HSE06 on r²SCAN geometries gives an O atom (bonded to 1 In, 1 Ga and 1 Zn at 1.84 to 2.07 Å) in a-InGaZnO4 (cooling rate 3 K/ps) (defect-free, quenched sample 2) (remark: such values missed their lab check; a learned potential made the glass) a nuclear quadrupole coupling constant C_Q of ¹⁷O of 4.48 MHz.